formula	system	theory	remark	result
a 3-atom Sn cluster on bare WC(0001), ending in W	lowest form found, unreacted with the surface	GGA-PBEsol	the same calculation in r2SCAN+rVV10 missed its lab check	binding energy per atom against isolated adatoms (positive if bound) 0.48 eV; energy to detach one atom as an isolated adatom 0.84 eV
supported 3-atom Re cluster on hydroxylated m-HfO2(-111) bearing 2.3 terminal and 2.3 bridging OH groups per square nanometre	lowest-energy motif found, surface reactions not excluded	r2SCAN+rVV10	this method missed its lab check; may include a change of the surface itself; it reacts with the surface, and a lower structure may well be missing	binding energy per atom against isolated adatoms (positive if bound) 2.57 eV
adsorbed Mg cluster of size n = 4 on Mo(110)	most stable structure located, not reacted with the substrate	RPBE	the same calculation in r2SCAN+rVV10 missed its lab check; a larger cell may hold a lower, longer shape	binding energy per atom against isolated adatoms (positive if bound) 0.09 eV; energy to detach one atom as an isolated adatom 0.14 eV; energy per atom relative to the bulk metal -0.45 eV; binding energy per atom against free atoms (positive if bound) 1.79 eV; energy to split into adsorbed clusters of 2 and 2 atoms 0.19 eV
Ag4 cluster adsorbed on clean RuO2(110)	most stable structure located, not reacted with the substrate	GGA-PBEsol	the same calculation in r2SCAN+rVV10 missed its lab check; the slab's magnetism may be an artefact	binding energy per atom against isolated adatoms (positive if bound) 0.74 eV; energy to detach one atom as an isolated adatom 1.00 eV; energy per atom relative to the bulk metal 0.71 eV; binding energy per atom against free atoms (positive if bound) 2.38 eV; energy to split into adsorbed clusters of 2 and 2 atoms 0.66 eV
a 2-atom Ta cluster on β-Si3N4(10-10) with 4.5 NH2 and 4.5 NH per nm²	lowest form found, unreacted with the surface	rev-vdW-DF2	the same calculation in r2SCAN+rVV10 missed its lab check; may include a change of the surface itself; rests on an intact structure that is metastable against reacting with the surface	binding energy per atom against isolated adatoms (positive if bound) 1.83 eV; energy to detach one atom as an isolated adatom 3.66 eV; energy per atom relative to the bulk metal 4.61 eV; binding energy per atom against free atoms (positive if bound) 3.65 eV
Mn_2/ML-MoTe2 (ML = monolayer)	most stable structure located, not reacted with the substrate	HSE06+D3(BJ)//r2SCAN+rVV10	the same calculation in r2SCAN+rVV10 missed its lab check; an atom lies within the surface; includes the cost of raising sunken adatoms to the surface; rests on an intact structure that is metastable against reacting with the surface; its magnetic state differs between methods; the flat form isn't level	binding energy per atom against isolated adatoms (positive if bound) -0.50 eV; energy to detach one atom as an isolated adatom -1.01 eV
a 6-atom Zn cluster on bare TaC(100)	lowest form found, unreacted with the surface	GGA-PBEsol	the same calculation in r2SCAN+rVV10 missed its lab check; a larger cell may hold a lower, longer shape	binding energy per atom against isolated adatoms (positive if bound) 0.58 eV; energy to detach one atom as an isolated adatom 0.56 eV; energy per atom relative to the bulk metal 0.35 eV; binding energy per atom against free atoms (positive if bound) 1.23 eV; energy to split into adsorbed clusters of 4 and 2 atoms 0.61 eV; energy to split into adsorbed clusters of 3 and 3 atoms 0.66 eV
a 6-atom Mo cluster on monolayer 1T-SnS2	lowest form found, unreacted with the surface	HSE06+D3(BJ)//r2SCAN+rVV10	the same calculation in r2SCAN+rVV10 missed its lab check; rests on an intact structure that is metastable against reacting with the surface	binding energy per atom against isolated adatoms (positive if bound) -0.39 eV
3-atom Pd cluster on bare distorted cubic TaN(100)	most stable structure located, not reacted with the substrate	GGA-PBEsol	the same calculation in r2SCAN+rVV10 missed its lab check; a soft, vacancy-free slab, unlike the real crystal	binding energy per atom against isolated adatoms (positive if bound) 0.36 eV; energy to detach one atom as an isolated adatom 0.60 eV; energy per atom relative to the bulk metal 0.73 eV; binding energy per atom against free atoms (positive if bound) 3.72 eV
Mg_4 on unpassivated Si(100) p(2×2) (buckled-dimer reconstruction)	most stable structure located, not reacted with the substrate	rev-vdW-DF2	the same calculation in r2SCAN+rVV10 missed its lab check; may include a change of the surface itself	binding energy per atom against isolated adatoms (positive if bound) 0.04 eV; energy to detach one atom as an isolated adatom 0.43 eV
Fe_3 on α-cristobalite SiO2(101) with 4.9 F/nm²	most stable structure located, not reacted with the substrate	rev-vdW-DF2	the same calculation in r2SCAN+rVV10 missed its lab check; rests on an intact structure that is metastable against reacting with the surface; a cluster reacted with the surface in this method; the flat form isn't level	binding energy per atom against isolated adatoms (positive if bound) 1.76 eV; energy to detach one atom as an isolated adatom 2.66 eV; energy per atom relative to the bulk metal 3.11 eV; binding energy per atom against free atoms (positive if bound) 1.92 eV
2-atom W cluster on the hydroxylated α-Al2O3(0001) surface (bridging OH density 15.3 nm⁻²)	most stable structure located, not reacted with the substrate	rev-vdW-DF2	the same calculation in r2SCAN+rVV10 missed its lab check; may include a change of the surface itself; the intact adatom is only metastable; rests on an intact structure that is metastable against reacting with the surface	binding energy per atom against isolated adatoms (positive if bound) 2.10 eV; energy to detach one atom as an isolated adatom 4.21 eV
Mg2 cluster adsorbed on clean GaAs(110)	most stable structure located, not reacted with the substrate	HSE06+D3(BJ)//r2SCAN+rVV10	the same calculation in r2SCAN+rVV10 missed its lab check	binding energy per atom against isolated adatoms (positive if bound) -0.14 eV; energy to detach one atom as an isolated adatom -0.28 eV; binding energy per atom against free atoms (positive if bound) 1.46 eV
cluster of 5 titanium atoms on adsorbate-free CoSi2(111) whose surface is a Si-Co-Si trilayer	most stable structure located, not reacted with the substrate	r2SCAN+rVV10	this method missed its lab check; a larger cell may hold a lower, longer shape; the flat form may be barely stable, or a saddle; the flat form isn't level	binding energy per atom against isolated adatoms (positive if bound) -1.31 eV; energy to detach one atom as an isolated adatom -2.42 eV; energy per atom relative to the bulk metal -0.29 eV; binding energy per atom against free atoms (positive if bound) 5.16 eV
Sn5 cluster adsorbed on clean ZrN(100)	most stable structure located, not reacted with the substrate	RPBE	the same calculation in r2SCAN+rVV10 missed its lab check	binding energy per atom against isolated adatoms (positive if bound) -0.07 eV; binding energy per atom against free atoms (positive if bound) 2.77 eV; energy to split into adsorbed clusters of 3 and 2 atoms -0.03 eV
Sb_5 on unpassivated Ge(100) p(2×2) (buckled-dimer reconstruction)	most stable structure located, not reacted with the substrate	rev-vdW-DF2	the same calculation in r2SCAN+rVV10 missed its lab check; may include a change of the surface itself; the intact adatom is only metastable	binding energy per atom against isolated adatoms (positive if bound) 0.31 eV; energy to detach one atom as an isolated adatom -0.12 eV
2-atom Nb cluster on H-terminated Ru(0001), H in fcc sites at full monolayer coverage	most stable structure located, not reacted with the substrate	r2SCAN+rVV10	this method missed its lab check; rests on an intact structure that is metastable against reacting with the surface	binding energy per atom against isolated adatoms (positive if bound) -0.23 eV; energy to detach one atom as an isolated adatom -0.46 eV; energy per atom relative to the bulk metal 1.78 eV; binding energy per atom against free atoms (positive if bound) 4.98 eV
a 5-atom Mn cluster on bare β-Mo2N(001)	lowest form found, unreacted with the surface	GGA-PBEsol	the same calculation in r2SCAN+rVV10 missed its lab check; rests on an intact structure that is metastable against reacting with the surface	binding energy per atom against isolated adatoms (positive if bound) 0.38 eV; energy to detach one atom as an isolated adatom 0.44 eV; binding energy per atom against free atoms (positive if bound) 3.74 eV; energy to split into adsorbed clusters of 3 and 2 atoms 1.13 eV
Co5 cluster adsorbed on clean GaN(10-10)	most stable structure located, not reacted with the substrate	r2SCAN+rVV10	this method missed its lab check; the intact adatom is only metastable; its magnetic state differs between methods	binding energy per atom against isolated adatoms (positive if bound) 0.74 eV; energy to detach one atom as an isolated adatom 1.16 eV
Zn_4 on W(110)-(2×1)-O (0.5 ML, threefold hollow sites)	most stable structure located, not reacted with the substrate	GGA-PBEsol	the same calculation in r2SCAN+rVV10 missed its lab check; a larger cell may hold a lower, longer shape; the flat form isn't level	binding energy per atom against isolated adatoms (positive if bound) 0.13 eV; energy to detach one atom as an isolated adatom -0.18 eV; energy per atom relative to the bulk metal 0.38 eV; binding energy per atom against free atoms (positive if bound) 1.20 eV; energy to split into adsorbed clusters of 2 and 2 atoms -0.14 eV
adsorbed Ti_3 cluster on the clean (001) surface of C54-type TiSi2	lowest-energy motif found, surface reactions not excluded	RPBE	the same calculation in r2SCAN+rVV10 missed its lab check; may include a change of the surface itself; it reacts with the surface, and a lower structure may well be missing; the thin slab distorts; the surface is metastable, as it has a lower form	binding energy per atom against isolated adatoms (positive if bound) -1.64 eV; energy per atom relative to the bulk metal -0.14 eV; binding energy per atom against free atoms (positive if bound) 4.95 eV
a 2-atom Re cluster on Al(111)	lowest form found, unreacted with the surface	GGA-PBEsol	the same calculation in r2SCAN+rVV10 missed its lab check; rests on an intact structure that is metastable against reacting with the surface	binding energy per atom against isolated adatoms (positive if bound) 0.90 eV; energy to detach one atom as an isolated adatom 1.80 eV; energy per atom relative to the bulk metal 2.80 eV; binding energy per atom against free atoms (positive if bound) 5.99 eV
adsorbed Zn cluster of size n = 3 on Cu(111)	most stable structure located, not reacted with the substrate	r2SCAN+rVV10	this method missed its lab check	binding energy per atom against isolated adatoms (positive if bound) 0.09 eV; energy to detach one atom as an isolated adatom 0.27 eV; energy per atom relative to the bulk metal 0.08 eV; binding energy per atom against free atoms (positive if bound) 1.61 eV
Ag3 cluster adsorbed on clean RuAl(110)	most stable structure located, not reacted with the substrate	GGA-PBEsol	the same calculation in r2SCAN+rVV10 missed its lab check	binding energy per atom against isolated adatoms (positive if bound) 0.17 eV; energy to detach one atom as an isolated adatom 0.27 eV; energy per atom relative to the bulk metal 0.12 eV; binding energy per atom against free atoms (positive if bound) 2.97 eV